Calculated properties

Q: What does r2SCAN+rVV10 give for Cs2CeAsS3Cl2 (space group Pnma, No. 62)?
A: The mean Bader charge (Cs) is 0.84 e, the mean Bader charge (Ce) is 1.96 e, the mean Bader charge (As) is 0.79 e, the mean Bader charge (S) is -0.95 e and the mean Bader charge (Cl) is -0.80 e.

Task: estimate the r2SCAN+rVV10 result for Rb3Ce3CdS8 (space group R-3m).
Answer: mean Bader charge (Rb) 0.82 e, mean Bader charge (Ce) 1.97 e, mean Bader charge (Cd) 1.01 e and mean Bader charge (S) -1.17 e

Q: What does r²SCAN give for Hg2IrF8 (space group C2/m, No. 12)?
A: The mean Bader charge (Hg) is 1.40 e, the mean Bader charge (Ir) is 2.19 e and the mean Bader charge (F) is -0.63 e.

Task: estimate the r2SCAN+rVV10 result for Rb6OBr3 (space group R-3c).
Answer: mean Bader charge (Rb) 0.76 e, mean Bader charge (O) -1.50 e and mean Bader charge (Br) -0.87 e

Q: What does r²SCAN give for Ra2EuBiO6 (space group C2/m, No. 12)?
A: The mean Bader charge (Ra) is 1.62 e, the mean Bader charge (Eu) is 2.06 e, the mean Bader charge (Bi) is 2.57 e and the mean Bader charge (O) is -1.31 e.

Q: What does r²SCAN give for Dy3CoGaSe7 (space group P6_3, No. 173)?
A: The mean Bader charge (Dy) is 1.91 e, the mean Bader charge (Co) is 0.82 e, the mean Bader charge (Ga) is 1.09 e and the mean Bader charge (Se) is -1.09 e.

Q: What does r²SCAN give for Ca6Zn2Ga (space group Immm)?
A: The mean Bader charge (Ca) is 1.17 e, the mean Bader charge (Zn) is -2.14 e and the mean Bader charge (Ga) is -2.68 e.

Q: What does r²SCAN give for La3ScMg (space group C2/m, No. 12)?
A: The mean Bader charge (La) is 0.07 e, the mean Bader charge (Sc) is 0.25 e and the mean Bader charge (Mg) is -0.46 e.

Task: estimate the r²SCAN result for CrNi5 (space group Amm2, No. 38).
Answer: mean Bader charge (Cr) 0.70 e and mean Bader charge (Ni) -0.14 e

Task: estimate the r2SCAN+rVV10 result for K2CeBiTe4 (space group P2/m, No. 10).
Answer: mean Bader charge (K) 0.79 e, mean Bader charge (Ce) 1.72 e, mean Bader charge (Bi) 0.92 e and mean Bader charge (Te) -1.05 e

Q: What does r²SCAN give for BaLaAl (space group Cmcm, No. 63)?
A: The mean Bader charge (Ba) is 0.45 e, the mean Bader charge (La) is 0.81 e and the mean Bader charge (Al) is -1.27 e.

Task: estimate the r2SCAN+rVV10 result for C9H9N (space group P2_1/c, No. 14).
Answer: mean Bader charge (C) 0.09 e and mean Bader charge (H) 0.05 e

Task: estimate the r2SCAN+rVV10 result for Y3As2 (space group Pnma).
Answer: mean Bader charge (Y) 1.40 e and mean Bader charge (As) -2.10 e

Q: What does r²SCAN give for Sc3Co (space group Cmcm)?
A: The mean Bader charge (Co) is -2.79 e.

Q: What does r2SCAN+rVV10 give for Rb4CaCe3S8 (space group R-3m, No. 166)?
A: The mean Bader charge (Rb) is 0.80 e, the mean Bader charge (Ca) is 1.53 e, the mean Bader charge (Ce) is 1.95 e and the mean Bader charge (S) is -1.32 e.

Task: estimate the r2SCAN+rVV10 result for NbI3 (niobium triiodide) (space group C2/c, No. 15).
Answer: mean Bader charge (Nb) 1.39 e and mean Bader charge (I) -0.46 e